TbGaF4 [Cm]
functional: r2SCAN
remark: 4f moments left out
magnetic moment per atom: 0.00 Bohr magnetons per atom

La2TiNbO3N3 [Pm]
functional: HSE06
magnetic moment per atom: 0.00 Bohr magnetons per atom